First-principles data

Within PBEsol, aluminum at an interstitial site (Alᵢ) in β-Ga₂O₃ (most stable configuration on the diffusion path) (remark: a rival form or path lies close; not checked against measurements) is found to have a relaxation volume ΔV_rel of the +3 charge state, Fermi energy at the valence band edge of 11.9 Å3 and a relaxation volume of the defect with charge +3, electron chemical potential at the CBM of 33.8 Å3.

Oxygen displaced off-center from the silicon lattice site in tetragonal MoSi₂ (space group I4/mmm) was studied in r²SCAN, where its relaxation volume V_rel calculated with a supercell of 225 lattice sites equals 0.0 Å3, its d_min(defect–Si) equals 1.74 Å, its O defect-atom offset from the site center, Δr equals 0.86 Å and its Bader charge of the O defect atom equals -1.42 e.

Within DD-r2SCAN, interstitial H next to interstitial H in HfO2 (space group Pca21) (in its lowest form at each charge) (remark: not checked against measurements) is found to have a relaxation volume ΔV_rel of the -2 charge state, Fermi energy at the valence band edge of 6.7 Å3, a relaxation volume of the defect with charge -2, electron chemical potential at the CBM of 3.1 Å3, a change in formation energy per unit tensile biaxial strain in the (001) plane for charge state -2 with the Fermi level at the valence band maximum of -47 meV/% and a dE_f/dε (uniaxial stress ∥ [100], tensile ε > 0, q = -2, EF = E_VBM) of 71 meV/%.

Antisite arsenic on the indium sublattice (AsIn) in CuAu-type InGaAs₂ (ordered alloy, ground-state structure in each charge state) was studied in r²SCAN (remark: not checked against measurements), where its relaxation volume ΔV_rel of the +2 charge state, Fermi energy at the valence band edge equals -1.6 Å3, its relaxation volume of the defect with charge +2, electron chemical potential at the CBM equals 29.2 Å3, its change in formation energy per unit tensile biaxial strain in the (001) plane for charge state +2 with the Fermi level at the valence band maximum equals -78 meV/% and its dE_f/dε under uniaxial stress ∥ [100] (tetragonal setting, tensile ε > 0, charge state +2, EF = E_VBM) equals -38 meV/%.

A substitutional titanium atom (TiRh) in fcc Rh was studied in r²SCAN (remark: the same calculation in PBEsol missed its lab check), where its relaxation volume equals 1.1 Å3, its slope of the defect formation energy versus biaxial strain in the (111) plane (tensile positive) equals -29 meV/% and its dE_f/dε (uniaxial stress ∥ [100], tensile ε > 0) equals -8 meV/%.

Within r²SCAN, off-center N on Si's site in Mo5Si3 (space group I4/mcm) (the 8h Si site) is found to have a relaxation volume V_rel calculated with a supercell of 192 lattice sites of -2.7 Å3, a d_min(defect–Mo) of 2.02 Å, a N defect-atom offset from the site center, Δr of 0.95 Å and a Bader charge of the N defect atom of -1.34 e.

Within DD-r2SCAN, a substitutional titanium impurity at the aluminum site (TiAl) in w-AlN (global-minimum configuration found for each charge state) (remark: not checked against measurements) is found to have a relaxation volume ΔV_rel of the -1 charge state, Fermi energy at the valence band edge of 7.8 Å3, a relaxation volume of the defect with charge -1, electron chemical potential at the CBM of 0.8 Å3, a change in formation energy per unit tensile biaxial strain in the (001) plane for charge state -1 with the Fermi level at the valence band maximum of -340 meV/% and a dE_f/dε (uniaxial stress ∥ [100], tensile ε > 0, q = -1, EF = E_VBM) of -121 meV/%.

Within DD-r2SCAN, a carbon–phosphorus defect pair (CSi–PSi) in beta-Si₃N₄ (global-minimum configuration found for each charge state) (remark: not checked against measurements) is found to have a relaxation volume ΔV_rel of the +1 charge state, Fermi energy at the valence band edge of -7.8 Å3, a relaxation volume of the defect with charge +1, electron chemical potential at the CBM of -5.6 Å3, a change in formation energy per unit tensile biaxial strain in the (001) plane for charge state +1 with the Fermi level at the valence band maximum of 41 meV/%, a strain derivative of the defect formation energy for uniaxial stress along [100] (tensile strain positive), charge state +1, EF at the VBM, minimum over defect orientations of -66 meV/% and an upper limit over orientations of the formation energy vs. tensile strain slope, uniaxial stress along [100], charge +1, Fermi energy at the valence band edge of 115 meV/%.

Within r²SCAN, a Ru vacancy at the coherent (10-12) twin boundary in hexagonal Ru (space group P6₃/mmc) is found to have a relaxation volume far from the fault of -4.1 Å3.

An aluminum–nitrogen defect pair (AlIn–NO) in bixbyite In₂O₃ (space group Ia-3) (global-minimum configuration found for each charge state) was studied in HSE06 (remark: not checked against measurements), where its relaxation volume ΔV_rel of the +2 charge state, Fermi energy at the valence band edge equals -1.7 Å3 and its relaxation volume of the defect with charge +2, electron chemical potential at the CBM equals 10.2 Å3.

Within RPBE, a substitutional beryllium impurity at the nickel site (BeNi) in fluorite-type NiSi₂ (remark: not checked against measurements) is found to have a relaxation volume of 1.0 Å3, a slope of the defect formation energy versus biaxial strain in the (001) plane (tensile positive) of -5 meV/% and a dE_f/dε (uniaxial stress ∥ [100], tensile ε > 0) of -1 meV/%.

Interstitial O in 4H-SiC (space group P63mc) (in the lowest form on its migration path) was studied in HSE06 (remark: a rival form or path lies close; not checked against measurements), where its Ω_rel at q = 0 equals 9.8 Å3.